Zn6Se3Te2S (P1)
functional: PBE+rVV10L+U
remark: doubtful: it includes the strain energy of another functional's geometry
mixing energy relative to Zn2SeTe and Zn2SeS in the P2 structure: 12.35 meV atom⁻¹